When a neutral indium vacancy (site 2 of 5) in monoclinic In5NP4 in Cm (30-atom simulation cell) is calculated with optPBE-vdW (remark: doubtful: the moment doesn't fit the electron count, so bands are partly filled on this k-mesh), the theoretical gap between the highest occupied and lowest unoccupied levels is 0.000 eV. When copper substituting for iridium in tetragonal Sn4PtIr in P4/mmm (site fraction 1/4) is calculated with r²SCAN (remark: doubtful), the DOS within ~0.4 eV of E_F is 0.304 states/eV per atom. We ran HISS on rhombohedral GaIn7P4As4 in R3m and found that its theoretical widest band gap in the vicinity of the Fermi level is 0.920 eV and its theoretical gap between the highest occupied and lowest unoccupied levels is 0.920 eV. We ran optB88-vdW on hexagonal Rh5Cr in P-62m and found that its theoretical E_g is 0.00 eV. When hexagonal SnCoMg2 (11-20) in P63/mmc (8.8 Å thick) is calculated with r²SCAN, the DOS within ~0.2 eV of E_F is 0.754 states/eV per atom. We ran rVV10 on bromine substituting for oxygen in α-stannous oxide (site fraction 1/16) and found that its DOS within ~0.4 eV of E_F is 0.135 states/eV per atom. When rhombohedral LiK5SbAs in R3m is calculated with HSE03, the theoretical E_g is 0.86 eV. We ran HSE12 on orthorhombic Mo2NbTa (010) in Cmm2 (4.6 Å thick) and found that its DOS within ~0.2 eV of E_F is 0.714 states/eV per atom.